Computed values

crystal & space group & theory & remark & bulk modulus [GPa] \\
\hline
K$_{3}$TeO$_{3}$F$_{3}$ & R3 & DFT-PBEsol & - & 34 \\
Na3CrH6 & C2/m & DFT-PBEsol & - & 34 \\
Sr$_{4}$GeSeBr$_{2}$ & P2/m & PET-OMAD-S (machine-learned potential) & - & 23 \\
Mo3Rh4Co & Cmm2 & DFT-r2SCAN & - & 272 \\
nickel lead bromide NiPbBr$_{6}$ & R$\bar{3}$ & DFT-r2SCAN & - & 27 \\
magnesium rhodium phosphide MgRh$_{5}$P & P4/mmm & SevenNet-l3i5 (machine-learned potential) & - & 195 \\
zirconium disilicide & P6$_{2}$22 & DFT-PBEsol & - & 142 \\
SnC$_{2}$Si$_{13}$ & P$\bar{4}$2m & GFN1-xTB (tight binding) & - & 103 \\
barium gallium selenide Ba$_{2}$GaSe & Cmcm & PET-MAD-S 1.6 (machine-learned potential) & - & 31 \\
Mg-Pr-Lu compound Mg$_{5}$PrLu$_{2}$ & I4/mmm & PET-OMat-S (machine-learned potential) & - & 39 \\
scandium rhodium antimonide ScRh$_{5}$Sb & P4/mmm & PET-MAD-S 1.6 (machine-learned potential) & - & 169 \\
potassium copper hydride KCuH$_{3}$ & P6$_{3}$/mmc & DFT-HSE06 & doubtful: the run may have ended in a false, metastable or unconverged electronic or spin state & 28 \\